Simulation summary

Q: What does HSE06 give for Bi at the Se position in chalcopyrite GaCuSe$_2$ [I-42d] (1 in 16)?
A: The theoretical widest gap near the Fermi level is 0.603 eV and the theoretical gap between filled and empty levels is 0.000 eV.
Experiment gives undoped GaCuSe2 (I-42d) a band gap of 1.6 eV.

Q: What does HSE06 give for N at the S position (site 5 of 7) in Zn$_4$Mg$_4$S$_7$Se [Pm] (1 in 14)?
A: The theoretical widest gap near the Fermi level is 3.247 eV and the theoretical gap between filled and empty levels is 0.000 eV.

Q: What does GGA-PBEsol give for the (100) face of OsK$_2$RbO$_4$ [I-4m2] (12.7 Å film)?
A: The surface energy is 0.47 J/m².

Task: estimate the PBEsol+U result for Bi at the Mn position in Mn$_2$Sc$_2$O$_7$ [Fd-3m] (1 in 8).
Answer: net spin moment of the cell 21.92 μB and largest spin moment on one atom 2.999 μB

Task: estimate the PET-OMat-S (machine-learned potential) result for SnAu$_3$ [Cmcm] (remark: doubtful: it relaxed to a cell whose proportions differ from the given one's by over 8%).
Answer: volume 20.7 Å³ per atom

Task: estimate the GGA-PBEsol result for LaO$_2$ [P-1].
Answer: theoretical band gap 0.00 eV

Q: What does r2SCAN+D3(BJ) give for the (10-10) face of Bi$_2$BaLi$_4$ [R-3m] (4.2 Å film) (remark: doubtful: the cells may differ in a second way, such as a distortion that only some of them made, so their differences needn't come from the stated change)?
A: The theoretical band gap is 0.00 eV.

Task: estimate the r²SCAN result for the (100) face of AgTeI [C2/m] (10.9 Å film).
Answer: mean distance to the nearest neighbour 2.761 Å, distance between the film's outermost nuclei 9.410 Å and shortest distance between two atoms 2.681 Å

Q: What does SCAN give for Sn at the Hf position in Hf$_3$N [P6$_3$22] (1 in 18)?
A: The density of states within about 0.4 eV of the Fermi level is 0.501 states/eV per atom.

Task: estimate the PET-OMat-S (machine-learned potential) result for Gd at the La position in pyrochlore Zr$_2$La$_2$O$_7$ (1 in 8).
Answer: substitution energy 0.33 eV

Q: What does r²SCAN give for the (010) face of Zn$_5$SeTe$_4$ [Cm] (8.5 Å film)?
A: The ionization potential is 5.54 eV.

Q: What does vdW-DF-cx give for Ca2RuAgO6 [R3]?
A: The largest spin moment on one atom is 0.861 μB.